With r2SCAN, we obtain for Zr2TaCu6 in P6/mmm a cell volume per atom of 14.4 A^3/atom. With r2SCAN, we obtain for Ca3LaO6Rh in R-3c a cell volume per atom of 13.2 A^3/atom. Calculations on NpHfN2Te in P21/m with r2SCAN yield a cell volume per atom of 19.5 A^3/atom. Calculations on LaSb3Te6 in P21/m with r²SCAN+rVV10 yield a cell volume per atom of 34.4 A^3/atom. With r²SCAN+rVV10, we obtain for Bi2SeCl in R-3m a cell volume per atom of 31.7 A^3/atom. Calculations on Rb3Pb2NpTe6 in C2/m with r²SCAN+rVV10 yield a cell volume per atom of 38.6 A^3/atom. With r²SCAN+U, we obtain for CaFeO3 in P-1 a cell volume per atom of 12.8 A^3/atom. Calculations on Br5HgKMn in C2/c with r²SCAN+U+rVV10 yield a cell volume per atom of 32.2 A^3/atom.